Computed values

Formula, Symmetry, System, Functional, Remark, Result
Hg2Ga2SSe3, P3m1, on the lattice of In2Ga2SSe3, PBE+D3(BJ), -, density of states within about 0.2 eV of the Fermi level 0.574 states/eV per atom
cubic Mn2PtRu, "F-43m, #216", -, GGA-PBEsol, not the ground state; doubtful, density 12.58 g/cm³; mean distance to the nearest neighbour 2.592 Å; lattice constant a 5.985 Å; mean distance from the Ru site to its 8 nearest neighbours 2.592 Å